Computed values

| formula | space group | system | theory | remark | result |
|---|---|---|---|---|---|
| RbBeCl₃ (rubidium beryllium chloride) | C2/m | Ba_Rb defect, site fraction 1/6 | hybrid DFT (HSE06) | - | theoretical largest gap near EF 6.215 eV; theoretical HOMO-LUMO gap 0.078 eV; total magnetic moment per cell 1 μ_B; largest atomic spin magnetic moment 0.297 μ_B |
| FePt2Ni | P4mm | Al substituting for Fe, 1 in 8 | DFT (r2SCAN) | - | DOS within ~0.4 eV of EF 0.755 states/eV per atom; spin polarisation of the electronic states near the Fermi level -45.52 %; total magnetic moment per cell 32.13 μ_B; largest atomic spin magnetic moment 3.278 μ_B |
| potassium hexafluoroiridate(V) (KIrF₆) | R3̄m | (112̄0) surface, thickness t = 3.8 Å | HISS | - | magnetic moment per atom 0.25 μB per atom |
| K₂TlVSe₄ (potassium thallium vanadium selenide) | I4̄2m | (001) surface, thickness t = 7.6 Å | BEEF-vdW | - | ionisation energy 5.67 eV |
| cadmium oxalate (CdC₂O₄) | P2₁/c | P_C defect, site fraction 1/8 | WC | - | total magnetic moment per cell 1 μ_B; largest atomic spin magnetic moment 0.318 μ_B |
| AgF₂H | R3̄m | (112̄0) surface, thickness t = 7.4 Å | HSE06@PBE | - | theoretical VBM–CBM gap 3.95 eV |
| Hf6VAs2 | P31m | Ta substituting for Hf (12-fold site), 1 in 18 | DFT (r2SCAN) | - | a 7.364 Å; unit-cell parameter c 3.668 Å; average distance from the dopant site to its 12 nearest neighbors 2.984 Å; relative variation of the volume per atom -0.650 % |
| Hf-Nb-In compound Hf₅NbIn₂ | C2/m | Zn_In defect, site fraction 1/8 | BEEF-vdW | - | DOS within ~0.4 eV of EF 0.950 states/eV per atom |
| W7Ag | Cmmm | - | r²SCAN-L | doubtful: it includes the strain energy of another functional's geometry | formation energy from the elements 0.17 eV atom⁻¹ |
| sodium hydrogen selenide (NaHSe) | Ama2 | As_Se defect, site fraction 1/16 | DFT-PBEsol | - | total magnetic moment per cell 1 μ_B |
| MgPtCuIn | F-43m | (110) surface, 4.5 Å film | DFT (LDA) | doubtful: it includes the strain energy of another functional's geometry | surface formation energy 1.34 J m⁻² |
| SnGe₂C₃Si₂ | P1 | - | DFT-PBEsol | - | shear modulus (VRH average) 100.2 GPa; modulus of elasticity (Hill average) 243.5 GPa; highest Gamma-point phonon wavenumber of the calculated cell 740.8 cm-1; mixing enthalpy with respect to I4̄ SnGe₅Si₂ and I4̄ SnC₅Si₂ 79.22 meV/atom; polycrystalline Poisson's ratio ν (Hill average) 0.215; HV (empirical estimate) 15.13 GPa |